compound; space group; system; expt.; theory; remark; result
Fe2 Ir1; Cmcm; -; -; r2SCAN; -; "density 12.90 g/cm³; energy above competing phases 20 meV/atom; cohesive energy 5.64 eV/atom; states at Fermi level 0.41 per eV per atom"
Ni3Pt4; R3; -; -; r2SCAN; -; "shear modulus 70 GPa; Young's modulus 189 GPa"
inverse perovskite Yb3PbO; -; -; -; r2SCAN; -; "density 11.30 g/cm³; energy above competing phases -55 meV/atom; cohesive energy 4.07 eV/atom; states at Fermi level 0.34 per eV per atom"
tetraindium tritelluride; Pnnm; (011)-oriented surface; -; r²SCAN+rVV10; perhaps lowered by a distortion; surface energy 0.43 J/m²
L12 PuAl3; -; -; density = 6.862 g/cm³ (cubic, form stable above 1483 K, X-ray density); r2SCAN; -; "density 7.00 g/cm³; energy above competing phases 20 meV/atom; cohesive energy 3.87 eV/atom; states at Fermi level 0.80 per eV per atom"
Pd2 Sr1 Zn3; P6/mmm; (21-32)-oriented surface; -; r2SCAN; -; work function 3.53 eV
La5 P1 Te4; I4/mmm; -; -; r2SCAN; -; bulk modulus 59 GPa
CuMnO2; C2/m; -; -; r2SCAN; -; energy of formation -1.52 eV per atom
La4PdCu3; Pm; (101) surface; -; r2SCAN; -; surface energy 0.88 J/m²
Au3 Co2 Hf3; P4/mmm; (001)-oriented surface; -; r2SCAN; -; surface energy 1.07 J/m²
Na1 O5 Rb1 Sm1 Ta1; P4/nmm; -; -; HSE06; 4f levels left out; calculated least direct gap 5.13 eV
Ba1 Pd2 Zn3; P6/mmm; (11-21)-oriented surface; -; RPBE; -; adsorption energy of H by RPBE -0.05 eV
La4N3F; R-3m; (01-18) surface; -; r2SCAN; on (01−18), next to La and N; "transition-state energy for splitting H2 in r2SCAN 0.14 eV; energy of H2's fragments side by side in r2SCAN -0.32 eV"
As1 Bi11 F36; C2; -; -; r²SCAN0; -; volume 12.9 Å³ per atom
Ga4 Ge1 Sb2 Se1; I-4; -; -; r2SCAN; -; bulk modulus 56 GPa
silicon diselenide; I-42d; -; -; r²SCAN+rVV10; -; bulk modulus 28 GPa
Hf14 Mo1 O32 Zr1; P1; (01-2)-oriented surface; -; r2SCAN; -; surface energy 1.53 J/m²
ordered Hf0.25Ti0.75C; R-3m; neutral V_C defect; -; r2SCAN; -; change of the net moment by a vacancy 0.00 μB
Ca1 Cu2 S2; P-3m1; -; -; r²SCANh; -; calculated band gap 2.34 eV
Mg1 O5 Sn2; Cmcm; -; -; r2SCAN; -; "density 5.46 g/cm³; energy above competing phases 57 meV/atom; cohesive energy 4.90 eV/atom"
B1 K3 P2; C2/c; -; -; r2SCAN; -; net moment 0.00 μB per atom
ordered Ga0.75Al0.25N; Pmn2_1; -; -; r2SCAN; -; "density 5.45 g/cm³; energy above competing phases 2 meV/atom; cohesive energy 4.80 eV/atom"
Ba2 Se4 Si1; P2_1/m; -; -; r²SCAN+U, at the ground state's structure; -; estimated depth of Ce³⁺'s 5d level below the conduction band 0.95 eV
Al7 Co1 O32 W8; Cm; -; -; r²SCAN+U; -; "shear modulus 153 GPa; Young's modulus 384 GPa"
Ag2CdSnSeS3; Pc; -; -; HSE06; -; net moment 0.00 μB per atom
As23 Ir8 Ru1; Pm; (10-1)-oriented surface; -; r2SCAN; may be polar; surface energy 1.32 J/m²
ordered MgSe0.2S0.8; I4/mmm; -; -; HSE06; -; energy of formation -1.54 eV per atom
B2 Co9 Ge4; I-42m; double counting: fixed, kelvin: 600; -; r²SCAN+DMFT at 600 K with a fixed double counting; -; magnetic ions' share of the states at the poorer edge of the gap by DMFT, taken as 0 if there is no gap or a wide band sets it 0.00 %
Fe4 Li8 O11; P1; -; -; HSE06; -; calculated band gap 2.11 eV
BaMg26Se27; Fm-3m; (100) surface; -; r2SCAN; -; surface energy 0.34 J/m²
AgCu2AsSe4; I-42m; (102) surface; -; r2SCAN; -; "adsorption energy of H by r2SCAN -0.46 eV; adsorption energy of Cl by r2SCAN -0.02 eV; adsorption energy of H less that of Cl by r2SCAN -0.44 eV"
zinc blende aluminium phosphide; -; -; band gap = 2.45 eV (300 K, indirect), smallest direct gap = 3.62 eV (zincblende, 298 K); QSGW with the vertex; -; "band gap by QSGW with the vertex 2.69 eV; least direct gap by QSGW with the vertex 4.40 eV"